compound  case  theory  remark  net spin moment (charge state 0) [μB]  length of the H atom's shortest bond, to Si (charge state 0) [Å]  intrinsic atomic orbital (IAO) charge of the H atom (charge state 0) [e]  largest Hirshfeld spin of one atom, on Si (charge state 0) [μB]
near-interface H interstitial in Si2N2O/Si(001)  2.7 Å into the Si from interface 1, bonded to 1 N at charge +1, bonded to 1 Si at charge -1  HSE06  one site in one model  1  1.622  -0.10  0.33